Simulation summary

With HSE, we obtain for Sn3GeSi10 (R3m) a mean electron mass of 0.30 m_e.
Calculations on As1 B5 N2 P2 (Cm, #8) with r2SCAN+SOC yield a mean electron mass of 0.34 m_e.
Calculations on H4 In1 S4 Tl3 (P1, #1) with rVV10 yield a mean electron mass of 0.27 m_e.
With r2SCAN+rVV10, we obtain for Al1 In1 O3 (R3m, #160) a mean electron mass of 0.29 m_e.
Calculations on Be1 Cd1 S4 Zn2 (R3m, #160) with DFT-LDA yield a mean electron mass of 0.19 m_e.
Calculations on ScNbO4 (F-43m) with vdW-DF3-opt1 yield a mean electron mass of 1.01 m_e.
With HSE, we obtain for ordered PbS0.4Se0.6 (R3m, #160) a mean electron mass of 0.43 m_e.
Calculations on CsRb2GaF6 (P-1) with r²SCAN yield a mean electron mass of 0.49 m_e.
Calculations on Ba2 Cu1 F1 O2 (R-3m, #166) with GGA-PBEsol (remark: doubtful) yield a mean electron mass of 1.25 m_e.
Calculations on Ag2 S2 Sn1 Te1 (Imm2, #44) with TASK yield a mean electron mass of 0.15 m_e.
With HLE17, we obtain for Cd5 S4 Se2 Zn1 (Cm, #8) a mean electron mass of 0.19 m_e.
Calculations on As4 Ca3 Ga2 (C2/c, #15) with HSE yield a mean electron mass of 0.34 m_e.
With r²SCAN, we obtain for Al1 Li1 O6 Sn2 (R3, #146) a mean electron mass of 0.34 m_e.
Calculations on ZrPbS3Se (Cmc21) with HSE06+D3(BJ) yield a mean electron mass of 0.57 m_e.
With GGA-PBEsol, we obtain for Fr4ZnAsP (R3m) (remark: doubtful: the gap is so narrow that the bands may be inverted) a mean electron mass of 0.20 m_e.
With r²SCAN, we obtain for Au1 Cu1 Li1 P1 Se4 (I-4, #82) a mean electron mass of 0.14 m_e.
Calculations on KTlZn2F6 (Fm-3m) with r²SCAN yield a mean electron mass of 0.76 m_e.
Calculations on Cd2 Hg1 Mg1 Te4 (Pm, #6) with GLLB-SC yield a mean electron mass of 0.08 m_e.
With LAK, we obtain for Ga2 Ge1 Te1 (I-42d, #122) a mean electron mass of 0.06 m_e.
Calculations on Cs1 Ir1 Te2 (P63/mmc, #194) with GGA-PBEsol yield a mean electron mass of 0.23 m_e.
Calculations on F6 K2 Mg1 Zn1 (Fm-3m, #225) with GGA-PBEsol yield a mean electron mass of 0.51 m_e.
With r²SCAN, we obtain for F6 Fr3 La1 (I4/m, #87) a mean electron mass of 0.42 m_e.
Calculations on I4 Li1 Sc1 (P2/m, #10) with r2SCAN+D3(BJ) (remark: doubtful) yield a mean electron mass of 1.01 m_e.
Calculations on Ag1 S4 V1 Zn1 (I-4, #82) with BLYP (remark: doubtful: the gap is so narrow that the bands may be inverted) yield a mean electron mass of 0.45 m_e.